Q: What does r2SCAN+rVV10//rev-vdW-DF2 give for the reaction Rh(cod)(Cp)* → Rh(cyclo[CH2CH2CHCHCH2CHCHCH])(Cp)* + H* on Rh(111) precovered with 7.6 CO per nm² (1.57 nm² cell, cod: 1,5-cyclooctadiene) (remark: the same calculation in rev-vdW-DF2 missed its lab check on clean surfaces' barriers; the barrier may be too high, as the path starts above the reactants' lowest state; the slab's lower magnetic state isn't used)?
A: The activation barrier from the adsorbed reactant is 1.28 eV and the energy of the transition state less that on the clean surface, both relative to the gas is -0.62 eV.

Task: estimate the r2SCAN+rVV10//rev-vdW-DF2 result for the reaction Ru(dmpd)2* → Ru(CH3C(CH)CHC(CH2)CH3)(dmpd)* + H* on Ru(0001) precovered with 7.5 NH per nm² (1.59 nm² cell, dmpd: 2,4-dimethylpentadienyl) (remark: the same calculation in rev-vdW-DF2 missed its lab check on clean surfaces' barriers; the layer has a lower arrangement that the search missed).
Answer: activation barrier from the adsorbed reactant 0.31 eV and energy of the transition state relative to the gas-phase reactant -0.23 eV

Task: estimate the RPBE//rev-vdW-DF2 result for the reaction Al(N(CH3)2)(EtCp)* → Al(EtCp)* + N(CH3)2* on Al-terminated NiAl(100) (remark: an adsorbate's ring lies on the surface, and has nearly left its metal).
Answer: activation barrier from the adsorbed reactant 1.03 eV

Q: What does rev-vdW-DF2 give for Ir(cyclo-CCH$_{2}$CH$_{2}$CHCHCH$_{2}$CH$_{2}$CH)* → Ir* + cyclo-CCH$_{2}$CH$_{2}$CHCHCH$_{2}$CH$_{2}$CH* on Ir(100) (remark: this method missed its lab check; a much lower path may exist; an earlier saddle may be higher; further bonds break past the saddle)?
A: The activation barrier from the adsorbed reactant is 1.18 eV.

Q: What does rev-vdW-DF2 give for the reaction MoO2(acac)2* → MoO(acac)2* + O* on Mo(110) precovered with 1.1 acac per nm² (1.75 nm² cell, acac: acetylacetonate) (remark: this method missed its lab check on clean surfaces' barriers; the program warned about an electronic state; the saddle has no imaginary mode on a rigid slab; the search may have missed a lower arrangement of the layer)?
A: The activation barrier from the adsorbed reactant is 0.43 eV.

Task: estimate the RPBE//rev-vdW-DF2 result for the reaction SiH2SiH2* → 2 SiH2* on Si-terminated HfSi(210) (axes b < c < a).
Answer: activation barrier from the adsorbed reactant 0.93 eV

Task: estimate the optB88-vdW//rev-vdW-DF2 result for the reaction SiFI2* → SiFI* + I* on Co/Si-terminated CoSi2(110) (remark: the same calculation in rev-vdW-DF2 missed its lab check).
Answer: activation barrier from the adsorbed reactant 0.11 eV

Q: What does rev-vdW-DF2 give for the surface reaction SiHCl$_{3}$(ad) → SiCl$_{3}$(ad) + H(ad) on the Si termination of C54-TiSi$_{2}$(111) in the presence of 5.9 preadsorbed I atoms per nm² (surface cell area 1.36 nm²) (remark: this method missed its lab check on clean surfaces' barriers; the layer has a lower arrangement that the search missed; the barrier may be too high, as the path starts above the reactants' lowest state; the surface itself rearranges; the layer rearranges into a higher form than its reference, and a lower one may exist)?
A: The activation barrier from the adsorbed reactant is 1.39 eV and the energy of the transition state relative to the gas-phase reactant is 1.01 eV.